First-principles data

[GGA-PBEsol] tetragonal intermetallic GdIr2Ga2 in I4/mmm: magnetization M = 1.42 μ_B/atom